Calculated properties

W 6-atom cluster supported on TiN(111) with a complete NH layer occupying the next layer of N sites, energetically preferred flat adsorption geometry by r2SCAN+rVV10 (remark: an idealized termination) -> min. d(W–W), intracluster 2.26 Å, minimum distance to surface N atoms 2.00 Å, cluster charge by Bader (QTAIM) partitioning 2.36 e, net spin magnetisation of the cluster by Hirshfeld partitioning 1.5 Bohr magnetons, cluster–support adhesion energy, E_adh (gas-phase cluster fixed in the adsorbed geometry as reference, positive for binding) 6.03 eV
adsorbed W cluster of 4 atoms on alpha-cristobalite SiO2 (101) having 4.9 Si-CH3 terminations per nm², energetically preferred flat adsorption geometry by r2SCAN+rVV10 (remark: a lower flat form between the capping groups may have been missed; the flat form isn't level) -> min. d(W–W), intracluster 2.26 Å, minimum distance to surface H atoms 2.29 Å, cluster charge by Bader (QTAIM) partitioning 0.10 e, net spin magnetisation of the cluster by Hirshfeld partitioning 0.0 Bohr magnetons, cluster–support adhesion energy, E_adh (gas-phase cluster fixed in the adsorbed geometry as reference, positive for binding) 0.78 eV
cluster of 4 tungsten atoms on adsorbate-free CoSi2(111) whose surface is a Si-Co-Si trilayer, lowest-energy 3D or upright configuration by r2SCAN+rVV10 -> min. d(W–W), intracluster 2.47 Å, minimum distance to surface Si atoms 2.48 Å, cluster charge by Bader (QTAIM) partitioning 1.47 e, net spin magnetisation of the cluster by Hirshfeld partitioning 0.0 Bohr magnetons, cluster–support adhesion energy, E_adh (gas-phase cluster fixed in the adsorbed geometry as reference, positive for binding) 17.37 eV
cluster of 5 W atoms on the bare (0001) surface of α-Al2O3, lowest-energy 3D or upright configuration by r2SCAN+rVV10 -> min. d(W–W), intracluster 2.29 Å, minimum distance to surface O atoms 2.11 Å, cluster charge by Bader (QTAIM) partitioning 0.34 e, net spin magnetisation of the cluster by Hirshfeld partitioning 1.7 Bohr magnetons, cluster–support adhesion energy, E_adh (gas-phase cluster fixed in the adsorbed geometry as reference, positive for binding) 7.28 eV
a 6-atom W cluster on bare MgO(100), lowest heaped or upright form by r2SCAN+rVV10 -> min. d(W–W), intracluster 2.29 Å, minimum distance to surface O atoms 2.08 Å, cluster charge by Bader (QTAIM) partitioning -0.15 e, net spin magnetisation of the cluster by Hirshfeld partitioning 0.0 Bohr magnetons, cluster–support adhesion energy, E_adh (gas-phase cluster fixed in the adsorbed geometry as reference, positive for binding) 4.60 eV
a 5-atom W cluster on Ir(111), lowest heaped or upright form by r2SCAN+rVV10 -> min. d(W–W), intracluster 2.44 Å, minimum distance to surface Ir atoms 2.44 Å, cluster charge by Bader (QTAIM) partitioning 2.37 e, net spin magnetisation of the cluster by Hirshfeld partitioning 0.0 Bohr magnetons, cluster–support adhesion energy, E_adh (gas-phase cluster fixed in the adsorbed geometry as reference, positive for binding) 17.85 eV
clean GaN(10-10) surface with an adsorbed W_6 cluster, lowest-energy 3D or upright configuration by r2SCAN+rVV10 -> min. d(W–W), intracluster 2.31 Å, minimum distance to surface N atoms 2.06 Å, cluster charge by Bader (QTAIM) partitioning 1.85 e, net spin magnetisation of the cluster by Hirshfeld partitioning 0.0 Bohr magnetons, cluster–support adhesion energy, E_adh (gas-phase cluster fixed in the adsorbed geometry as reference, positive for binding) 11.83 eV
W2/Ti(0001), energetically preferred flat adsorption geometry by GGA-PBEsol (remark: includes a change of the slab's own moment; the program warned about an electronic state; the slab's magnetism may be an artefact) -> min. d(W–W), intracluster 2.39 Å, minimum distance to surface Ti atoms 2.51 Å, net spin magnetisation of the cluster by Hirshfeld partitioning 0.0 Bohr magnetons, cluster–support adhesion energy, E_adh (gas-phase cluster fixed in the adsorbed geometry as reference, positive for binding) 10.30 eV
a 4-atom W cluster on Mo(110), lowest heaped or upright form by r2SCAN+rVV10 -> min. d(W–W), intracluster 2.39 Å, minimum distance to surface Mo atoms 2.50 Å, cluster charge by Bader (QTAIM) partitioning -0.04 e, net spin magnetisation of the cluster by Hirshfeld partitioning 0.0 Bohr magnetons, cluster–support adhesion energy, E_adh (gas-phase cluster fixed in the adsorbed geometry as reference, positive for binding) 14.86 eV
W5/Pt(111), lowest-energy 3D or upright configuration by r2SCAN+rVV10 (remark: the program warned about an electronic state) -> min. d(W–W), intracluster 2.43 Å, minimum distance to surface Pt atoms 2.51 Å, cluster charge by Bader (QTAIM) partitioning 2.52 e, net spin magnetisation of the cluster by Hirshfeld partitioning 0.0 Bohr magnetons, cluster–support adhesion energy, E_adh (gas-phase cluster fixed in the adsorbed geometry as reference, positive for binding) 16.24 eV
W4/MoS2 monolayer, freestanding, with 1 in 16 top S atoms vacant, lowest-energy 3D or upright configuration by r2SCAN+rVV10 -> min. d(W–W), intracluster 2.39 Å, minimum distance to surface S atoms 2.42 Å, cluster charge by Bader (QTAIM) partitioning 1.44 e, net spin magnetisation of the cluster by Hirshfeld partitioning 0.0 Bohr magnetons, cluster–support adhesion energy, E_adh (gas-phase cluster fixed in the adsorbed geometry as reference, positive for binding) 8.14 eV
W_2 on Si(111) terminated with 1 ML CH3, counted as one CH3 per top Si atom, lowest-energy 3D or upright configuration by r2SCAN+rVV10 -> min. d(W–W), intracluster 2.11 Å, minimum distance to surface H atoms 2.28 Å, cluster charge by Bader (QTAIM) partitioning 0.14 e, net spin magnetisation of the cluster by Hirshfeld partitioning 0.4 Bohr magnetons, cluster–support adhesion energy, E_adh (gas-phase cluster fixed in the adsorbed geometry as reference, positive for binding) 0.54 eV
W6/Cu(111), energetically preferred flat adsorption geometry by r2SCAN+rVV10 -> min. d(W–W), intracluster 2.28 Å, minimum distance to surface Cu atoms 2.53 Å, cluster charge by Bader (QTAIM) partitioning 0.96 e, net spin magnetisation of the cluster by Hirshfeld partitioning 0.1 Bohr magnetons, cluster–support adhesion energy, E_adh (gas-phase cluster fixed in the adsorbed geometry as reference, positive for binding) 13.87 eV
3-atom W cluster on bare WC(0001), ending in W, lowest-energy 3D or upright configuration by r2SCAN+rVV10 -> min. d(W–W), intracluster 2.29 Å, minimum distance to surface W atoms 2.55 Å, cluster charge by Bader (QTAIM) partitioning -0.15 e, net spin magnetisation of the cluster by Hirshfeld partitioning 0.2 Bohr magnetons, cluster–support adhesion energy, E_adh (gas-phase cluster fixed in the adsorbed geometry as reference, positive for binding) 8.19 eV
clean TiC(100) surface with an adsorbed W_6 cluster, energetically preferred flat adsorption geometry by r2SCAN+rVV10 -> min. d(W–W), intracluster 2.37 Å, minimum distance to surface C atoms 1.97 Å, cluster charge by Bader (QTAIM) partitioning 1.25 e, net spin magnetisation of the cluster by Hirshfeld partitioning 3.4 Bohr magnetons, cluster–support adhesion energy, E_adh (gas-phase cluster fixed in the adsorbed geometry as reference, positive for binding) 18.65 eV
a 6-atom W cluster on W(110), lowest flat-lying form by r2SCAN+rVV10 -> min. d(W–W), intracluster 2.55 Å, minimum distance to surface W atoms 2.53 Å, cluster charge by Bader (QTAIM) partitioning -0.70 e, net spin magnetisation of the cluster by Hirshfeld partitioning 1.0 Bohr magnetons, cluster–support adhesion energy, E_adh (gas-phase cluster fixed in the adsorbed geometry as reference, positive for binding) 26.42 eV
W3 adsorbed on single-layer 1T-HfS2, energetically preferred flat adsorption geometry by r2SCAN+rVV10 -> min. d(W–W), intracluster 2.49 Å, minimum distance to surface S atoms 2.36 Å, cluster charge by Bader (QTAIM) partitioning 1.69 e, net spin magnetisation of the cluster by Hirshfeld partitioning 0.0 Bohr magnetons, cluster–support adhesion energy, E_adh (gas-phase cluster fixed in the adsorbed geometry as reference, positive for binding) 6.43 eV
W_5 cluster on 1L-MoTe2, energetically preferred flat adsorption geometry by r2SCAN+rVV10 (remark: the program warned about an electronic state; the flat form isn't level) -> min. d(W–W), intracluster 2.22 Å, minimum distance to surface Te atoms 2.69 Å, cluster charge by Bader (QTAIM) partitioning 0.95 e, net spin magnetisation of the cluster by Hirshfeld partitioning 0.4 Bohr magnetons, cluster–support adhesion energy, E_adh (gas-phase cluster fixed in the adsorbed geometry as reference, positive for binding) 4.52 eV
W4/Al(111), lowest-energy 3D or upright configuration by r2SCAN+rVV10 -> min. d(W–W), intracluster 2.35 Å, minimum distance to surface Al atoms 2.52 Å, net spin magnetisation of the cluster by Hirshfeld partitioning 0.0 Bohr magnetons, cluster–support adhesion energy, E_adh (gas-phase cluster fixed in the adsorbed geometry as reference, positive for binding) 9.12 eV
adsorbed tungsten cluster of 3 atoms on clean distorted cubic TaN(100), energetically preferred flat adsorption geometry by GGA-PBEsol (remark: a soft, vacancy-free slab, unlike the real crystal) -> min. d(W–W), intracluster 2.46 Å, minimum distance to surface N atoms 1.95 Å, cluster charge by Bader (QTAIM) partitioning 0.17 e, net spin magnetisation of the cluster by Hirshfeld partitioning 0.0 Bohr magnetons, cluster–support adhesion energy, E_adh (gas-phase cluster fixed in the adsorbed geometry as reference, positive for binding) 11.64 eV
a 2-atom W cluster on monolayer WSe2, lowest flat-lying form by r2SCAN+rVV10 -> min. d(W–W), intracluster 2.13 Å, minimum distance to surface Se atoms 2.64 Å, cluster charge by Bader (QTAIM) partitioning 0.43 e, net spin magnetisation of the cluster by Hirshfeld partitioning 0.1 Bohr magnetons, cluster–support adhesion energy, E_adh (gas-phase cluster fixed in the adsorbed geometry as reference, positive for binding) 1.61 eV
6-atom W cluster on clean beta-phase Mo2N(001), lowest-energy 3D or upright configuration by GGA-PBEsol -> min. d(W–W), intracluster 2.47 Å, minimum distance to surface N atoms 2.01 Å, cluster charge by Bader (QTAIM) partitioning 0.43 e, net spin magnetisation of the cluster by Hirshfeld partitioning 0.0 Bohr magnetons, cluster–support adhesion energy, E_adh (gas-phase cluster fixed in the adsorbed geometry as reference, positive for binding) 19.48 eV
W2 adsorbed on single-layer 1T-PtSe2, lowest-energy 3D or upright configuration by r2SCAN+rVV10 -> min. d(W–W), intracluster 2.21 Å, minimum distance to surface Se atoms 2.54 Å, cluster charge by Bader (QTAIM) partitioning 0.66 e, net spin magnetisation of the cluster by Hirshfeld partitioning 1.4 Bohr magnetons, cluster–support adhesion energy, E_adh (gas-phase cluster fixed in the adsorbed geometry as reference, positive for binding) 2.61 eV
clean TaC(100) surface with an adsorbed W_2 cluster, energetically preferred flat adsorption geometry by r2SCAN+rVV10 -> min. d(W–W), intracluster 2.32 Å, minimum distance to surface C atoms 1.97 Å, cluster charge by Bader (QTAIM) partitioning 0.17 e, net spin magnetisation of the cluster by Hirshfeld partitioning 0.0 Bohr magnetons, cluster–support adhesion energy, E_adh (gas-phase cluster fixed in the adsorbed geometry as reference, positive for binding) 7.51 eV
3-atom W cluster on chlorinated monoclinic HfO2(-111), with 2.3 terminal Cl and 6.9 bridging Cl per nm², lowest-energy isomer located, incl. any surface reaction by r2SCAN+rVV10 (remark: it reacts with the surface, and a lower structure may well be missing) -> min. d(W–W), intracluster 2.33 Å, minimum distance to surface Cl atoms 2.27 Å, cluster charge by Bader (QTAIM) partitioning 1.05 e, net spin magnetisation of the cluster by Hirshfeld partitioning 0.0 Bohr magnetons, cluster–support adhesion energy, E_adh (gas-phase cluster fixed in the adsorbed geometry as reference, positive for binding) 6.82 eV